Computed values

cubic Ni₃In₇ in #229 by DFT-HSE06 → theoretical band gap 0.0 eV